First-principles data

the gas-phase dissociative electron attachment e⁻ + MeCH=NH → HCNH⁻ + CH3 (parent molecule: ethanimine) was studied in PBE0-D3(BJ)//ωB97X-D3(BJ) (remark: not checked against measurements), where its thermochemical threshold energy at 0 K equals 3.53 eV. An In atom (bonded to 4 O; to 5 O without the defect; 2.28 Å from the defect) at an O vacancy holding one H (charge -1; as H on metal; the missing O was bonded to 2 In and 2 Ga; nearest metals In at 1.5 Å, Zn at 1.7 Å, In at 2.3 Å, Ga at 2.8 Å and Ga at 3.7 Å) in amorphous In-Ga-Zn oxide (In:Ga:Zn = 4:2:3) was studied in DFT-r2SCAN (remark: such values missed their lab check, which had only other elements; a learned potential made the glass; metals trap two of the electrons, and in HSE06 such forms are almost never as stable as charge +1), where its quadrupole coupling C_Q of ¹¹⁵In equals -210 MHz and its field-gradient asymmetry η equals 0.52. Within LAK ΔSCF on r2SCAN geometries, a Zn atom (neighbours O at 1.96, 2.00, 2.07, 2.14 and 2.15 Å; nearest metal In at 2.96 Å; 2.23 Å from the defect) at an O vacancy (charge +2; the missing O was bonded to 2 In, 1 Ga and 1 Zn; nearest metals Zn at 2.2 Å, Ga at 2.4 Å, In at 2.4 Å, In at 2.6 Å and Zn at 3.5 Å) in a-In–Ga–Zn–O with cation ratio In:Ga:Zn = 2:1:1 (remark: not checked against measurements; a learned potential made the glass; without the cell's charged background, about 0.2 eV higher per unit of positive charge) is found to have a core-level Zn 2p binding-energy shift (relative to its element's mean in the defect-free film) of 0.23 eV. Within r2SCAN on HSE06 geometries, Fe_Ga in IGZO (InGaZnO4) (P2/m) (Ga and Zn ordered in rows, charge 0, spin 5/2, about Cs symmetry, nucleus: Zn with 4 O at 1.97 to 2.00 Å, 3.32 Å from the atom with the most spin, mean of 2 alike) (remark: the isotropic part lacks core polarization) is found to have an isotropic ⁶⁷Zn hyperfine coupling a of 1.43 MHz and an axial ⁶⁷Zn hyperfine coupling b (A∥ = a + 2b) of 0.28 MHz. CHNH adsorbed on Ni-terminated δ-Ni2Si(100) (axes b < a < c) was studied in optB88-vdW//rev-vdW-DF2 (remark: the same calculation in rev-vdW-DF2 missed its lab check), where its formation energy (against CH4(g), NH3(g) and H2(g)) equals 1.18 eV. Within DFT-r2SCAN, W_i in ordered In0.125Al0.875N (Cm) (atomically ordered alloy) is found to have a Bader charge of the W atom (defect charge +6) of 2.50 e, a Bader charge of the W atom (defect charge +5) of 2.10 e, a Bader charge of the W atom (defect charge +2) of 0.85 e, a Bader charge of the W atom (defect charge +1) of 0.29 e and a Bader charge of the W atom (defect charge 0) of -0.21 e. An N atom (bonded to H and 2 C, and to Ru of the surface) of intact adsorbed HNEt2 on clean RuAl(110) (1.00 nm⁻² coverage) was studied in PBEsol ΔSCF on r2SCAN+rVV10 geometries (remark: not checked against measurements), where its core-level N 1s binding-energy shift (relative to N bonded to H and 2 C in gaseous HNEt2, after adding the adsorbate-free surface's work function) equals 0.40 eV. Within transition-state theory on optB88-vdW//r2SCAN+rVV10, the reaction Mo(NtBu)2(NMe2)* + H2 → MoH(NtBu)(NHtBu)(NMe2)* on AlN(0001), with NH2 on three in four of the top Al atoms and NH3 on the rest, carrying the product of N-H* + Mo(NtBu)2(NMe2)2 → N-Mo(NtBu)2(NMe2)* + HNMe2 (supercell area 1.00 nm², p_gas = 10 Pa) (remark: not checked against measurements; the polar slab has an unscreened field; the precursor's own reaction is doubtful; with estimated vibrations) is found to have a log10 of the rate constant of the reaction from the adsorbed state in s⁻¹ (250 °C) of -8.7. Within RPBE//r2SCAN+rVV10, the reaction AlCH3(g) + NH2* → NH(AlH(CH3))* (insertion in a surface bond) at a surface Ga atom on otherwise H-terminated GaN(0001) (75% H coverage of the top-layer atoms, H bonded to a neighbouring Ga, lateral cell area 1.05 nm²) (remark: not checked against measurements; the surface rearranged as it relaxed) is found to have an adsorption energy before reaction (negative if bound) of -3.01 eV and a reaction energy (from the separated reactants to the product) of -2.59 eV. La,Ga-codoped polar orthorhombic (Pca2_1) ZrO2 with La on 6.25% and Ga on 6.25% of the cation sites and compensating vacancies on 3.12% of the O sites (zero external stress, random alloy modelled by one Zr28La2Ga2O62 SQS) was studied in r2SCAN+rVV10 (remark: the polar phase is strongly distorted; linear only in small fields), where its mean static permittivity (at fixed strain) equals 38.0, its static permittivity along the long axis a (at fixed strain) equals 21.4, its static permittivity along b (at fixed strain) equals 30.0 and its static permittivity along the polar axis c (at fixed strain) equals 62.7. Within r2SCAN ΔSCF on r2SCAN+rVV10 geometries, a surface Cu atom (bonded to 9 Cu, and to O of the adsorbate; level with the adsorbate-free surface's top heavy atom; one of 3 alike) beside intact adsorbed OH on clean Cu(111) (1.14 nm⁻² coverage) is found to have a core-level Cu 2p3/2 binding energy (from the Fermi level, calibrated to one measured line) of 932.38 eV, a core-level Cu 2p3/2 binding-energy shift (relative to the substrate's own line) of -0.42 eV, an initial-state part of the Cu 2p3/2 shift (relative to the substrate's own line) of -0.42 eV and a final-state (screening) part of the Cu 2p3/2 shift (relative to the substrate's own line) of 0.00 eV. A surface O atom (bonded to Si, and to Hf of the adsorbate; 0.1 Å below the adsorbate-free surface's top heavy atom) beside the adsorbed product of the step O-H* + O-Hf(OMe)3* → (O)2Hf(OMe)2* + MeOH (earlier: Hf(OMe)4 monomer binds at O-H and loses OMe as MeOH) on amorphous SiO2 with 4.1 OH per nm² (coverage 0.69 per nm²) was studied in r2SCAN on r2SCAN+rVV10 geometries (remark: one small patch, and a learned potential made the glass; the surface is metastable, as it has a lower form; the product may have lower forms), where its Bader charge of O (ground state) equals -1.46 e and its Bader charge of O (with the core hole, counting its charge) equals -0.82 e.